Calculated properties

Within HSE06 hybrid DFT, a vacancy of C in 4H-SiC (P63mc) (in its lowest form at each charge) (remark: not checked against measurements) is found to have a change in formation energy at a hydrostatic volume change of -1.5% (charge +2, Fermi level at the valence band top) of -10 meV, a change in formation energy at a hydrostatic volume change of +1.5% (charge +2, Fermi level at the valence band top) of 0 meV, a change in formation energy at -2% biaxial strain in the (001) plane (charge +2, Fermi level at the valence band top) of 51 meV, a change in formation energy at +2% biaxial strain in the (001) plane (charge +2, Fermi level at the valence band top) of 161 meV, a change in formation energy at -1% strain under uniaxial stress along [100] in the most favourable orientation (charge +2, Fermi level at the valence band top) of 119 meV and a change in formation energy at +1% strain under uniaxial stress along [100] in the most favourable orientation (charge +2, Fermi level at the valence band top) of 73 meV.
Interstitial H in MgO (Fm-3m) (in its lowest form at each charge) was studied in HSE06 hybrid DFT (remark: not checked against measurements), where its change in formation energy at a hydrostatic volume change of -1.5% (charge +1, Fermi level at the valence band top) equals 75 meV, its change in formation energy at a hydrostatic volume change of +1.5% (charge +1, Fermi level at the valence band top) equals -74 meV, its change in formation energy at -2% biaxial strain in the (001) plane in the most favourable orientation (charge +1, Fermi level at the valence band top) equals 174 meV, its change in formation energy at +2% biaxial strain in the (001) plane in the most favourable orientation (charge +1, Fermi level at the valence band top) equals -122 meV, its change in formation energy at -1% strain under uniaxial stress along [110] in the most favourable orientation (charge +1, Fermi level at the valence band top) equals 45 meV and its change in formation energy at +1% strain under uniaxial stress along [110] in the most favourable orientation (charge +1, Fermi level at the valence band top) equals -10 meV.
Within HSE06 hybrid DFT, a Ni-for-Hf substitution (Ni_{Hf}) in monoclinic hafnium(IV) oxide (P2₁/c) (ground-state configuration in each charge state) (remark: the spin is unsure; the supercell may bias an open shell's anisotropy; not checked against measurements) is found to have a change in formation energy at a hydrostatic volume change of -1.5% (charge -1, Fermi level at the valence band top) of -33 meV, a change in formation energy at a hydrostatic volume change of +1.5% (charge -1, Fermi level at the valence band top) of 49 meV, a change in formation energy at -2% biaxial strain in the (001) plane (charge -1, Fermi level at the valence band top) of -186 meV, a change in formation energy at +2% biaxial strain in the (001) plane (charge -1, Fermi level at the valence band top) of 94 meV, a change in formation energy at -1% strain under uniaxial stress along [100] (charge -1, Fermi level at the valence band top) of 17 meV and a change in formation energy at +1% strain under uniaxial stress along [100] (charge -1, Fermi level at the valence band top) of -21 meV.
An Y-for-Ru substitution (Y_{Ru}) in CsCl-type ruthenium monoaluminide was studied in DFT (PBEsol) (remark: not checked against measurements), where its change in formation energy at a hydrostatic volume change of -1.5% equals 282 meV, its change in formation energy at a hydrostatic volume change of +1.5% equals -278 meV, its change in formation energy at -2% biaxial strain in the (001) plane equals 385 meV, its change in formation energy at +2% biaxial strain in the (001) plane equals -396 meV, its change in formation energy at -1% strain under uniaxial stress along [100] equals 65 meV and its change in formation energy at +1% strain under uniaxial stress along [100] equals -67 meV.